Task: estimate the r²SCAN result for orthorhombic La2MgIn3 (space group Fmmm).
Answer: formation enthalpy -0.59 eV per atom

Task: estimate the r²SCAN result for orthorhombic VMo4Rh5 (space group Pmmm).
Answer: ε_2^inter(3 eV) 27 and ε_2^inter(5 eV) 10

Q: What does r²SCAN+rVV10 give for AgAuSnSe4 (space group Imma)?
A: The ε_2^inter(3 eV) is 5.0 and the ε_2^inter(5 eV) is 8.9.

Task: estimate the r²SCAN result for cubic ordered Ba0.25Sr0.75O (space group Pm-3m).
Answer: avg. Bader charge (Ba) 1.44 e, avg. Bader charge (Sr) 1.54 e and avg. Bader charge (O) -1.52 e

Task: estimate the HSE06 result for monoclinic SrVI4 (space group C2/m).
Answer: maximum absolute site-projected moment within V spheres 2.73 μ_B

Q: What does HSE06 give for orthorhombic NbO(AsO4) (space group Pnma)?
A: The theoretical bandgap energy is 3.96 eV.

Q: What does r²SCAN give for rhombohedral PdHfF6 (space group R-3)?
A: The average Bader volume per Pd atom is 14.9 Å^3, the average Bader volume per Hf atom is 9.8 Å^3 and the average Bader volume per F atom is 15.8 Å^3.

Q: What does r²SCAN give for monoclinic Ag5Zn2F12 (space group C2/m)?
A: The hole mass transverse to that direction is 29 m_0.